Computed values

formula, system, theory, remark, stable charge state across the a-InGaZnO4 band gap [e]
hydrogen interstitial near the heterointerface of an amorphous SiO2 film on amorphous InGaZnO4, "on the a-InGaZnO4 side, 0.9 Å from interface 1, bonds: 1 O at charge +1, 2 Ga at charge -1", TASK, one site in one model; shallow levels aren't counted, 1